Computed values

SOGGA gives neutral H_i in MgBiO3 (#148) (70-atom supercell, elemental reference states) (remark: doubtful: it includes the strain energy of another functional's geometry) a defect formation energy of -1.0 eV.

hybrid DFT (HSE06) predicts that neutral S_Ge (6-fold site) in Ge2Sb4STe7 (#8) (42-atom supercell, elemental reference states) (remark: doubtful: it includes the strain energy of another functional's geometry) has a defect formation energy of 1.2 eV.

PET-OMat-S (machine-learned potential) gives neutral V_Si in Co4ZnSi3 (#146) (32-atom supercell, elemental reference states) a defect formation energy of 3.1 eV.

DFT (LDA) predicts that neutral V_In (next to 5 In) in BaZnIn6 (#123) (32-atom supercell, elemental reference states) (remark: doubtful: it includes the strain energy of another functional's geometry) has a defect formation energy of 0.6 eV.

r²SCAN+SOC predicts that a neutral Pt vacancy in CuPtSb (F-43m) (24-atom cell, from the pure elements) has a defect formation energy of 1.3 eV.

DFT (PBEsol) gives neutral V_N (site 3 of 3) in SrLa2P2N6 (#2) (33-atom supercell, elemental reference states) a defect formation energy of 2.7 eV.

PET-OMat-S (machine-learned potential) predicts that a neutral Pd interstitial in Ba2Pd3AuSn4 (P-4m2) (30-atom cell, from the pure elements) has a defect formation energy of 0.2 eV.

MACE-MPA-0+D3(BJ) (machine-learned potential) gives neutral V_Cs in CsCu3S2 (#164) (36-atom supercell, elemental reference states) a defect formation energy of 3.1 eV.

DFT (r2SCAN) gives neutral H_i in HfAuAg (#107) (27-atom supercell, elemental reference states) a defect formation energy of 0.0 eV.

r²SCAN-L predicts that neutral H_i in InAlO3 (#146) (40-atom supercell, elemental reference states) (remark: doubtful: it includes the strain energy of another functional's geometry) has a defect formation energy of 1.4 eV.

r²SCAN+D3(BJ)-ATM gives a neutral O vacancy (site 2 of 6) in Cd3B2O6 (P-1) (44-atom cell, from the pure elements) (remark: doubtful: it includes the strain energy of another functional's geometry) a defect formation energy of 5.1 eV.

DFT (PBEsol) gives neutral Mg_Bi in a sheet of MgZnBi (24-atom supercell, elemental reference states) a defect formation energy of 0.9 eV.